When a surface Ta atom (bonded to 5 N, and to O of the adsorbate; level with the adsorbate-free surface's top heavy atom; one of 2 alike) beside reacted O2 (split into 2 × O (on Ta)) on clean cubic TaN(100) in a distorted geometry (surface coverage 0.65 nm⁻²) is calculated with r²SCAN+rVV10 (remark: the thin slab distorts; the surface is metastable, as it has a lower form; other products may be lower), the shortest Ta-N bond distance is 2.21 Å, the d_max(Ta–N) is 2.71 Å and the surface–adsorbate Ta–O bond length is 1.72 Å.
We ran B3LYP-D4/C-PCM on the third transition state in the aqueous cleavage of the Hf-O bond of Hf(OH)3-OTi(OH)3 (a cluster model of doped or mixed HfO2) by H3PO4 (3 further explicit waters, etchant at 1 mol/L, a path on which the metal first binds the new group; at this point: Hf-O breaks) and found that its distance between the central Hf and the leaving O is 3.245 Å and its absolute value of the imaginary frequency is 60 cm-1.
When a defect pair of a missing Si atom and an interstitial H atom in alpha-quartz SiO2 (space group P3221) (charge 0, spin 1/2, about C1 symmetry, nucleus: Si with 4 O at 1.59 to 1.71 Å, 2.46 Å from the atom with the most spin) is calculated with DD-PBE0 on HSE06 geometries, the spin-up minus spin-down electron count in the atom's Voronoi cell is 0.003 electrons.
When the reaction Mo(CO)6 → Mo(CO)5* + CO at a full inhibitor layer of acetic acid (bound by AcOH + NH2* → C2H3O2* + NH3; 4.3 per nm²), less one molecule per cell, on amorphous Si3N4 film surface with NH2 and NH site densities of 4.3 and 4.3 nm⁻², respectively (supercell area 1.16 nm², p_gas = 10 Pa) is calculated with transition-state theory on optB88-vdW//r²SCAN+rVV10 (remark: not checked against measurements; its edge-sharing tetrahedra may be unusually reactive; one patch of a glass that a learned potential made; the slab has a lower form; with estimated vibrations), the log₁₀ of the net reaction rate per surface site (s⁻¹) at 150 °C, side reactions ignored is -6.1, the log₁₀ of the net reaction rate per surface site (s⁻¹) at 250 °C, side reactions ignored is -5.0 and the log₁₀ of the net reaction rate per surface site (s⁻¹) at 350 °C, side reactions ignored is -4.3.
When Si at the Σ5 symmetric tilt grain boundary with [001] tilt axis and (310) GB plane in bcc W (W-site substitution, d = 1.2 Å from the GB plane, GB area per solute 0.79 nm²) is calculated with DFT-r2SCAN (remark: this method missed its lab check), the impurity segregation energy with respect to the substitutional position in bulk W (negative = attractive) is -1.06 eV.
We ran ωB97X-D3(BJ) on the first-order saddle point on the gas-phase potential energy surface for SiCl3(CH2CH2CH3) + Si(NH2)4 → SiCl2(NH2)(CH2CH2CH3) + SiCl(NH2)3 (singlet path; second reactant: a molecular model of an amino group; surface modeled: silicon nitride) and found that its r_Si–Cl (forming bond) is 2.69 Å and its Mayer bond index for the forming Si-Cl bond is 0.35.
We ran rev-vdW-DF2 on a cyclo[CH(SiI3)CHCHCHCH] adsorbate on tetragonal MoSi2(112) with Si termination (remark: this method missed its lab check on binding energies) and found that its adsorption free energy in the harmonic approximation at 200 °C and 10 Pa is -0.55 eV, its adsorption free energy in the harmonic approximation at 300 °C and 10 Pa is -0.22 eV and its adsorption free energy in the harmonic approximation at 400 °C and 10 Pa is 0.10 eV.
When randomly placed Al vacancies in Cu3Al (space group Pmmn) (6.2 per 100 lattice sites, or 25% of the Al sites, atoms at rest, averaged over directions) is calculated with LDA + Kubo-Greenwood on PBEsol geometries (remark: not checked against measurements), the residual (zero-temperature) resistivity is 19.4 μΩ cm and the residual resistivity per unit defect concentration is 3.1 μΩ cm per % of sites.
We ran rev-vdW-DF2//r²SCAN+rVV10 on the reaction RuO4 → RuO4* (between the inhibitors) at a full inhibitor layer of benzotriazole (bound by benzotriazole → C6H4N3* + ½ H2; 5.0 per nm²), less one molecule per cell, on pristine TiN(100) (surface cell area 1.78 nm²) (remark: not checked against measurements; the top may be a constrained point on the way into the layer) and found that its ΔE_TS (vs. separated reactants) is 0.49 eV.
We ran PBEsol with a finer k-mesh on r²SCAN+rVV10 geometries on a polar tetragonal (P4mm) BaTiO3(001) slab between the (001) faces of two short-circuited platinum electrodes (16 cation layers, TiO2-terminated bottom and BaO-terminated top, fcc Pt strained to match the film, abrupt interfaces, single domain, polarization up after spontaneous reversal from down) (remark: the same calculation in HSE06 missed its lab check; a band edge may be pinned at the Fermi level) and found that its Φ_n (P pointing away from the interface) is 0.28 eV, its conduction-band offset from the electrode Fermi level (P toward the interface) is 0.85 eV, its Schottky barrier for holes Φ_Bp (P away from the contact) is 1.56 eV and its hole injection barrier at the electrode to which the polarization points is 0.99 eV.
We ran DD-PBE0 on V_O defect in amorphous InGaZnO4 generated with a cooling rate of 270 K/ps (mean over samples, Fermi level at the conduction band minimum, against ½O2) (remark: a learned potential made the glass; not checked against measurements) and found that its ΔE_f of the most stable configuration among the sites, q = +2 is 2.97 eV and its ΔE_f of the most stable configuration among the sites, q = 0 is 2.41 eV.
We ran HSE06 ΔSCF on r²SCAN geometries on an O atom (neighbours Zn at 1.87 Å (which has 4 O), Zn at 1.88 Å (4 O), Zn at 1.93 Å (4 O); 2.84 Å from the defect) at an O vacancy holding one H (charge -1; as H on metal; the missing O was bonded to 4 Zn; nearest metals Zn at 1.6 Å, Zn at 1.8 Å, Zn at 1.9 Å, Zn at 2.1 Å and Zn at 2.9 Å) in amorphous ternary oxide containing gallium and zinc in a mole ratio of 1 to 2 (remark: not checked against measurements; a learned potential made the glass; it may ionize in a larger cell; metals trap two of the electrons, and in HSE06 such forms are almost never as stable as charge +1; without the cell's charged background, about 0.2 eV higher per unit of positive charge) and found that its core-electron binding energy shift ΔCEBE of O 1s from the O mean in the defect-free film is -0.85 eV.
When a self-supporting film (orientation (100), thickness 1.73 nm) of Ir (space group Fm-3m) (thickness 9 ML, temperature 300 K, current direction [001]) is calculated with DFT-r2SCAN (remark: not checked against measurements), the ballistic electrical conductance per unit transverse length is 36.5 G₀/nm, the ballistic Landauer conductance per cross-sectional area G/A is 1.63 ×10¹⁵ S/m², the ballistic conductance per unit area relative to bulk is 0.806 and the ratio of electrical conductivity to that of the bulk for a common constant relaxation time is 0.659.
When the reaction In(CH3)3(g) + H* → In(CH3)2* + CH4(g) (exchange with a surface group; the molecule's C atom bonds to the surface group's H atom, and the rest of the molecule stays on the surface) at a surface N adatom on H-terminated GaN(0001)-(2×2) with N adatoms (1.05 nm² supercell) is calculated with r²SCAN+rVV10, the R(C-H) in the transition-state geometry, new bond is 1.44 Å, the transition-state interatomic distance of the In–C bond broken in the reaction is 2.46 Å, the transition-state interatomic distance of the N–H bond broken in the reaction is 1.33 Å and the lower bound on ν‡ (imaginary mode, absolute value) is 1438 cm-1.
We ran harmonic transition-state theory on optB88-vdW//rev-vdW-DF2 on SiH2Cl2* → SiH2Cl* + Cl* on the Si-terminated C54-TiSi2(111) surface (remark: the same calculation in rev-vdW-DF2 missed its lab check on barriers; only an estimate, as no saddle converged) and found that its log10 k_f(200 °C) in s⁻¹ is 10.7, its log10 k_f(300 °C) in s⁻¹ is 11.0, its log10 k_f(400 °C) in s⁻¹ is 11.2, its log10 of the reverse rate coefficient in s⁻¹ per surface site at 300 °C, for unit coverages of the reacting species is 8.1 and its common logarithm of the reaction probability per molecule striking the surface from the gas at 300 °C is -1.7.
We ran HSE06 on r²SCAN+rVV10 geometries on a rutile TiO2 supercell (8 formula units) containing 1 interstitial H plus 1 In substituting for Ti (lowest-energy config. found, stress σ = 0, s.g. P1) (remark: not checked against measurements) and found that its calculated E_g is 3.7 eV.